First-principles data

formula  symmetry  system  method  remark  total energy with respect to the R3m configuration with 25% unlike-atom pairs [meV atom⁻¹]
Mg$_2$Hg$_2$ZnTe$_5$  No. 160  R3m order with 0% unlike pairs  OFR2  doubtful: it includes the strain energy of another functional's geometry  0.887
TiSiC2  R3m  R3m order with 38% unlike pairs  WC  doubtful: it includes the strain energy of another functional's geometry  24.59